DFT results

crystal & case & functional & remark & result \\
\hline
In-Ga-O in the amorphous phase (In:Ga at. ratio 3:1) & O atom (bonded to 3 In and 1 Ga at 2.09 to 2.13 Å), sample 1, generated by quenching, no defect introduced & r2SCAN meta-GGA & such values missed their lab check; a learned potential made the glass & ¹⁷O quadrupolar coupling constant C_Q 1.71 MHz; EFG asymmetry parameter η 0.45 \\
In-Ga-O in the amorphous phase (In:Ga at. ratio 1:1) & In atom (bonded to 6 O; 3.86 Å from the defect) at interstitial H (charge -1; as H on metal; nearest metals Ga at 1.6 Å, Ga at 2.5 Å, Ga at 2.5 Å, In at 2.9 Å and Ga at 3.2 Å) & r2SCAN meta-GGA & not checked against measurements; a learned potential made the glass; usually not the lowest form at this charge; without the cell's charged background, about 0.2 eV higher per unit of positive charge; with the core hole its sign may differ & In 1s XPS binding energy shift (initial-state approximation) referenced to the mean of all In sites in the defect-free film 0.25 eV; In 1s binding energy shift without final-state effects, relative to the same atom in the absence of the defect 0.00 eV \\
Si & C(Si)–N(i) complex, charge 0, spin 1/2, about C1 symmetry, nucleus: Si with 1 N at 1.79 Å and 3 Si at 2.33 to 2.45 Å, 3.05 Å from the atom with the most spin & DD-PBE0 on HSE06 geometries & - & Voronoi spin population of the atom 0.016 electrons \\
rutile cell of 8 TiO2 formula units in which 2 Sc and 2 Sb occupy Ti sites & minimum-energy configuration among those sampled, fully optimized, C2/m symmetry, axes as in undistorted rutile, ordered a ≤ b & PBEsol on r²SCAN+rVV10 geometries & not checked against measurements & average antimony Born charge along a 5.22 e; mean antimony dynamical effective charge along the b axis 5.22 e; avg. Sb Born effective charge (BEC, cc component) 5.66 e; average oxygen Born charge along a -2.61 e; mean oxygen dynamical effective charge along the b axis -2.61 e; avg. O Born effective charge (BEC, cc component) -2.99 e \\